DFT results

- Y3CoAlS7 (space group P63), (10-10) surface, ending in half a plane of Co over S, S, S, Y, Y, S, AlS, Y, S, S, S, S, Y, AlS, S, Y, Y, S, S, S and 2 Co, from the bulk band edges: HSE06 hybrid DFT valence band maximum below the vacuum level 6.42 eV
- double perovskite Ca2CrSbO6, (001) face, Ca2O2 termination above 2 O, from the bulk band edges: r²SCAN+U valence band maximum below the vacuum level 3.75 eV
- manganese molybdenum fluoride (MnMo2F12) (space group P-1), (001) face, F termination above F and F, from the bulk band edges: HSE06 hybrid DFT valence band maximum below the vacuum level 8.08 eV
- Gd2OSe2 (space group Pnma), (001) face, Se termination above Gd, Gd, O, Se and Se, from the bulk band edges: r2SCAN meta-GGA valence band maximum below the vacuum level 6.13 eV
- barium scandium tungsten oxide (Ba3Sc2WO9) (space group P-3m1), (01-11) face, O termination above Ba3O, from the bulk band edges: HSE06 hybrid DFT valence band maximum below the vacuum level 4.48 eV
- BaNiF4 (barium nickel fluoride) (space group Cmc21), (110) face, F termination above Ni, from the bulk band edges: r²SCAN+U valence band maximum below the vacuum level 7.11 eV
- Sn2(BF4)F3 (space group Pnma), (100) face, 2 F termination above SnB, F, 2 F, F and F, from the bulk band edges: HSE06 hybrid DFT valence band maximum below the vacuum level 7.68 eV
- rock-salt strontium selenide (space group Fm-3m), (100) face, SrSe termination above SrSe, from the bulk band edges: HSE06 hybrid DFT valence band maximum below the vacuum level 5.09 eV
- calcium manganese tantalum oxide (Ca2MnTaO6) (space group P21/m), (010) face, Ca2O2 termination above 2 O, from the bulk band edges: HSE06 hybrid DFT valence band maximum below the vacuum level 4.21 eV
- CuNi2(PO4)2 (space group P21/c), (010) face, O (out of PO2) termination above PO (out of PO2), Ni, O, O, Cu, O, O, Ni and PO2, from the bulk band edges: r²SCAN+U valence band maximum below the vacuum level 9.43 eV
- C5H9CdClN2S3 (space group P-1), (-111) surface, ending in 3 H over H, from the bulk band edges: r²SCAN+rVV10 valence band maximum below the vacuum level 6.19 eV
- SrNi2(AsO4)2 (space group R-3), (01-12) face, O termination above Ni, from the bulk band edges: r²SCAN+U valence band maximum below the vacuum level 7.18 eV
- magnesium gold aluminum selenide (Mg2AuAlSe4) (space group I-42m), (001) face, a half-occupied layer of Mg termination above 2 Se, from the bulk band edges: HSE06 hybrid DFT valence band maximum below the vacuum level 7.05 eV
- Rb2In3 (space group I4/mmm), (110) surface, ending in Rb over In, from the bulk band edges: HSE06 hybrid DFT valence band maximum below the vacuum level 2.32 eV
- CaGa2O4 (calcium gallate) (space group P21/c), (001) face, 2 O termination above O, O, CaGa, CaGa, Ga, Ga, O, O, 2 O, 2 O, O, O, Ga, Ga, CaGa and Ga, from the bulk band edges: r2SCAN meta-GGA valence band maximum below the vacuum level 7.21 eV
- MoO3 (molybdic oxide) (space group Cmcm), (010) face, O termination above Mo, from the bulk band edges: r²SCAN+rVV10 valence band maximum below the vacuum level 8.34 eV; vs expt.: MoO3 (Pnma): ionisation energy = 9.5 eV
- Zn3Sb4O6F6 (space group I-43m), (100) face, a half-occupied layer of O2F2 termination above 2 Sb, from the bulk band edges: r2SCAN meta-GGA valence band maximum below the vacuum level 7.24 eV
- Ni3Mo2O8(SeO3) (space group P-1), (010) face, a half-occupied layer of O termination above Se, from the bulk band edges: r²SCAN+U valence band maximum below the vacuum level 7.55 eV
- anti-Ruddlesden-Popper Ba4Sb2O (space group I4/mmm), (001) surface, ending in Ba over Sb, from the bulk band edges: r²SCAN+rVV10 valence band maximum below the vacuum level 3.58 eV
- copper gold gallium oxide (CuAuGa2O4) (space group P-6m2), (10-10) face, AuO2 termination above 2 Ga, from the bulk band edges: r2SCAN meta-GGA valence band maximum below the vacuum level 5.20 eV
- BaSeF6 (space group R-3m), (01-12) surface, ending in F over 2 F, from the bulk band edges: r2SCAN meta-GGA valence band maximum below the vacuum level 7.34 eV
- silver copper vanadium telluride (Ag2CuVTe4) (space group P-42m), (001) face, a half-occupied layer of Cu termination above 2 Te, from the bulk band edges: HSE06 hybrid DFT valence band maximum below the vacuum level 4.64 eV
- LaNiB3O7 (space group Cmme), (110) face, a half-occupied layer of BO termination above O, from the bulk band edges: r²SCAN+U valence band maximum below the vacuum level 7.40 eV
- aluminum sulfide (Al7S10) (space group R32), (11-20) face, S termination above 2 S, from the bulk band edges: HSE06 hybrid DFT valence band maximum below the vacuum level 6.67 eV